DFT results

With r2SCAN+rVV10 on rescaled r2SCAN geometries, we obtain for F bound to the C vacancy in Ta$_{2}$AlC (P6$_{3}$/mmc, hexagonal) (F adjacent to 3 Ta and 3 Al) (remark: not checked against measurements; a site further from the vacancy may bind it more) a binding energy of interstitial fluorine to the vacancy excluding ZPE (positive for attraction) of -0.88 eV and a trapping energy of interstitial fluorine at the vacancy (positive if trapping is favourable, including r2SCAN zero-point energy) of -0.91 eV.